Simulation summary

| crystal | case | theory | V‡ per cation site [Å3] | calculated electronic band gap (at the transition state) [eV] |
|---|---|---|---|---|
| polar orthorhombic (Pca21) Hf0.5Zr0.5O2 with Si on 6.25% of the cation sites and uncompensated vacancies on 1.56% of the O sites | stress-free, one quasi-random Hf15Zr15Si2O63 cell, uniform polarization reversal with the polar and spacer layers swapping roles | r2SCAN+rVV10 | 33.31 | 1.57 |